- FeCu2GeTe4 in I-42m: r²SCAN+rVV10 ∂Eg/∂p 5.3 meV/GPa, calculated volumetric deformation potential of the energy gap -0.30 eV, d(log moment)/d(log volume) 0.25, inverse volume compressibility 57.1 GPa
- CoGeSe in P21: DFT-r2SCAN ∂Eg/∂p 2.3 meV/GPa, calculated volumetric deformation potential of the energy gap -0.28 eV, calculated direct-gap volume deformation potential aV -0.60 eV, inverse volume compressibility 123 GPa